Calculated properties

* Ga<sub>3</sub>PAs<sub>2</sub> (Cc, No. 9), +2.25% equibiaxial strain in (010): DFT-PBEsol hole mass (harmonic mean over directions) 0.088 m_e, energy relative to the unstrained cell 10.39 meV/atom, mean in-plane stress, positive in tension 3.433 GPa
* Ge<sub>7</sub>C (P3m1, No. 156): GFN1-xTB (tight binding) lowest optical phonon at the zone centre (negative if imaginary) 35.44 cm⁻¹
* NbW (Pm-3m, No. 221): DFT-PBE density of states within about 0.2 eV of the Fermi level 0.625 states/eV per atom, mean Fermi velocity 7.758 10⁵ m/s, shear modulus (Hill average) 77.97 GPa, Young's modulus (Hill average) 210.4 GPa, energy relative to the Cmmm structure 6.21 meV/atom
* Co7Ni (Pmm2), -1.5% biaxial strain in the (001) plane: DFT (LDA) net moment 1.51 μB/atom
* ordered Sn<sub>0.375</sub>Si<sub>0.125</sub>Ge<sub>0.5</sub> (Cm, No. 8), under uniaxial strain of -0.75% in the [010] direction: DFT-PBEsol lattice constant a 14.13 Å, lattice constant b 4.174 Å, lattice constant c 7.341 Å, density 5.251 g/cm³, mean distance to the nearest neighbour 2.525 Å, shortest distance from Ge to its first shell of neighbours 2.473 Å
* CsSnI<sub>2</sub>Br perovskite (P4/mmm, No. 123), under uniaxial strain of -1.5% in the [100] direction: DFT-PBEsol lowest optical phonon at the zone centre (negative if imaginary) -104.1 cm⁻¹
* CoI<sub>2</sub> (cobalt diiodide) (C2/m, No. 12): DFT-PBE density of states within about 0.4 eV of the Fermi level 1.080 states/eV per atom, spin polarisation near the Fermi level -24.29 %, largest spin moment on one atom 1.865 μB
* Li4NaF5 (I4/mmm), on the lattice of Li4AgF5: DFT-r2SCAN theoretical band gap 7.92 eV
* monoclinic zirconium oxide (P2<sub>1</sub>/c, No. 14): DFT-HSE06 theoretical band gap 5.22 eV; vs observed: band gap = 5.83 eV (monoclinic, direct)
* C (carbon), 2D sheet, in-plane uniaxial ε = -0.5%, ⊥ shortest lattice translation: MACE-MPA-0 (machine-learned potential) lowest optical phonon at the zone centre (negative if imaginary) 708.8 cm⁻¹
* KLaSn<sub>2</sub>O<sub>6</sub> (P4/mmm, No. 123), -1% equibiaxial strain in (110): r²SCAN+rVV10 (remark: doubtful) hole mass (harmonic mean over directions) 1.865 m_e
* HfVO<sub>4</sub> (R-3m, No. 166), at the lattice parameters of HfZrO<sub>4</sub>: DFT-PBEsol net moment 0.17 μB/atom
* RuCoNi (P3m1, No. 156), under biaxial strain of +3% in the (0001) plane, other dimensions fixed: PET-OMat-S (machine-learned potential) energy relative to the unstrained cell 33.09 meV/atom, mean in-plane stress, positive in tension 13.75 GPa
* ordered ScGa<sub>0.5</sub>Al<sub>0.5</sub>O<sub>3</sub> (P-6m2, No. 187): DFT-r2SCAN mean electron mass 0.58 m_e
* 4H-carborundum (P6<sub>3</sub>mc, No. 186), under biaxial strain of +4.5% in the (0001) plane, other dimensions fixed: GW (G0W0@PBE) theoretical smallest direct gap 4.032 eV; vs observed: unstrained SiC (cubic, F-43m): smallest direct gap = 6.0 eV (300 K)
* B3N2As (Imm2): DFT-PBE density of states within about 0.2 eV of the Fermi level 0.010 states/eV per atom